Formula; Theory; Result
bilayer with In2Se3-tet on top of GeS; r²SCAN+rVV10; "binding energy 14.90 meV/Å²; spacing 3.357 Å; interface dipole -0.061 eV"
6H-SiC(000-1)/Mg interface; r2SCAN; interface energy 1.09 J/m²